Computed values

rhombohedral AgCu3O2 (R-3m, No. 166); r2SCAN; incompressibility: 85 GPa
monoclinic Al2NbO8Ta (Cm, No. 8); MACE-MPA-0 (machine-learned potential); incompressibility: 167 GPa
monoclinic Al4As5In2P (Cm, No. 8); PBE; incompressibility: 63 GPa
trigonal C2NTa6 (P312, No. 149); MACE-MPA-0 (machine-learned potential); incompressibility: 284 GPa
monoclinic Mo2S7SeW2 (Pm, No. 6); PET-OMAD-S+D3(BJ) (machine-learned potential); incompressibility: 80 GPa
triclinic Be10CdO12Zn (P1, No. 1); MACE-MPA-0 (machine-learned potential); incompressibility: 172 GPa
cubic tellurium (Pm-3m, No. 221); PET-OMAD-S (machine-learned potential); incompressibility: 50 GPa; vs experiment: Te (P3121): bulk modulus 23 GPa (298 K)
monoclinic COSSi2 (Cc, No. 9); PBEsol; incompressibility: 58 GPa